crystal; symmetry; system; method; remark; result
ordered Ba0.5Sr0.5ZrO3; I-42m; -; SevenNet-0 (machine-learned potential); -; minimum optical phonon frequency ω_min at the Γ point (imaginary modes negative) -55.94 cm^-1
Al4Mg; P-1; -; EAM (force field); doubtful; "G_VRH 26.34 GPa; modulus of elasticity (Hill average) 70.53 GPa; Hill-averaged Poisson ratio 0.339; longitudinal sound speed in the polycrystalline material 6.550 km s⁻¹; transverse acoustic velocity vT in polycrystalline form 3.233 km s⁻¹; Debye temperature from elastic constants 416.8 K"
Hf3S5Se; P3m1; Te substituting for S (site 5 of 5), 1 in 20; vdW-DF-cx; doubtful: it includes the strain energy of another functional's geometry; substitution energy E_sub 1.51 eV
ordered Sn0.5Si0.5C; P-4m2; -; PBE; -; "a-axis lattice constant 3.327 Å; cell length c 4.762 Å"